| Crystal | Space group | Method | Conduction-band density-of-states effective mass [m0] | NC (300 K) [cm⁻³] | Energy difference between the first and second conduction bands [eV] | Hole effective mass [m0] | Hole density-of-states effective mass [m0] | Nv at 300 K [cm⁻³] |
|---|---|---|---|---|---|---|---|---|
| tetragonal CaAu2S2 | I4_1/amd | DFT-r2SCAN | 1.1 | 3e+19 | 0.00 | 0.63 | 1.2 | 3.3e+19 |
| tetragonal Cs3Ca2F7 | I4/mmm | DFT-r2SCAN | 0.53 | 9.8e+18 | 0.38 | 4.5 | 11 | 9.3e+20 |